First-principles data

Formula, Space group, System, Functional, Remark, Result, lab value
GaAlSrGe2O8, "P3, #143", -, PBEsol, -, energy of formation -2.3 eV/atom, -
ZrHfBa2Si2O10, "P-1, #2", -, HSE06, doubtful: the cell and its end members may not have kept one structure, energy of mixing from BaHfSiO5 and BaZrSiO5 in the C2/c structure -0.154 meV/atom, -
rock-salt aluminium nitride, -, at 20 GPa, LDA, -, calculated band gap 5.1 eV, "AlN (2H, P63mc) at ambient pressure: band gap = 6.2 eV (direct)"
intermetallic Pt2AgAu, "P2/m, #10", -, EAM (force field), -, bulk modulus 209 GPa, -
lead mercury zinc telluride PbHg2ZnTe4, "P-4m2, #115", -, r²SCAN+rVV10+SOC, -, volume 35 Å³/atom, -
Li4Sr3SnPbN6, Cm, -, PBEsol, -, calculated smallest direct gap 0.974 eV, -
AlB4P3As2, "R3m, #160", -, SG4, without LO-TO splitting, top optical phonon 765 cm-1, -
tungsten hafnium telluride WHf3Te8, "P-6m2, #187", -, LDA, -, density of states within about 0.4 eV of the Fermi level 0.391 states/eV per atom, -
Zn3PbSSe3, "Pmm2, #25", -, r2SCAN, -, energy of formation -0.7 eV/atom, -
Sr4GeSn, R-3m, -, PBEsol, -, energy of formation -0.6 eV/atom, -
intermetallic Ti4NiPd, "P4/mmm, #123", -, r2SCAN, -, volume 15 Å³/atom, -
intermetallic IrRhZnAl, "F-43m, #216", -0.8% biaxial strain in the (110) plane, SevenNet-l3i5 (machine-learned potential), without LO-TO splitting, top optical phonon 280 cm-1, -